Computed values

Benzotriazole adsorbed on amorphous Si3N4 surface with 4.3 NH2 nm⁻² and 4.3 NH nm⁻² (simulation cell cross-section 1.16 nm²) was studied in transition-state theory on rev-vdW-DF2//r2SCAN+rVV10 (remark: not checked against measurements; one patch of a glass that a learned potential made; the slab has a lower form), where its Arrhenius activation energy of molecular desorption at 250 °C equals 0.92 eV, its base-10 logarithm of the rate constant for desorption of the intact molecule in s⁻¹ at 150 °C equals 6.1, its base-10 logarithm of the rate constant for desorption of the intact molecule in s⁻¹ at 250 °C equals 8.2, its base-10 logarithm of the rate constant for desorption of the intact molecule in s⁻¹ at 350 °C equals 9.7 and its base-10 logarithm of the rate constant for desorption of the intact molecule in s⁻¹ at 450 °C equals 10.7.
Within transition-state theory on ωB97M-V//r2SCAN+rVV10, (1-ethyl-1,4-cyclohexadiene)(ethylbenzene)ruthenium adsorbed on a full inhibitor layer of (dimethylamino)trimethylsilane (bound by SiMe3(NMe2) + H* → SiC3H9* + C2H7N; 2.8 per nm²), less one molecule per cell, on amorphous SiO2 with 4.1×10¹⁴ OH/cm² (simulation cell cross-section 1.45 nm²) (remark: not checked against measurements; one patch of a glass that a learned potential made; the slab has a lower form; with estimated vibrations) is found to have an Arrhenius activation energy of molecular desorption at 250 °C of 0.86 eV, a base-10 logarithm of the rate constant for desorption of the intact molecule in s⁻¹ at 150 °C of 8.8, a base-10 logarithm of the rate constant for desorption of the intact molecule in s⁻¹ at 250 °C of 10.8 and a base-10 logarithm of the rate constant for desorption of the intact molecule in s⁻¹ at 350 °C of 12.1.